Computed values

thermal atomic layer deposition of Rh on Rh(211) using [RhCl(CO)2]2 and O2, doses: 10 Pa for 2 s then 100 Pa for 10 s, with 5 s purges; a mean-field microkinetic model on RPBE//rev-vdW-DF2 (worse than guessing on published processes) (remark: this model missed its lab check; every site acts as a step edge in the model; the model has no sink for the precursor's carbon, so any that stays limits growth; saturation is unsure, as dense layers rebuild the surface; no growth of Rh, with solid RhO2 favoured; that may be false, as this functional puts deposition too far uphill); net Rh loading per cycle at T = 100 °C 0.030 atoms/nm²